Calculated properties

Formula  Space group  Method  Bulk modulus [GPa]
Au7Cu  Fm-3m  vdW-DF3-opt1  164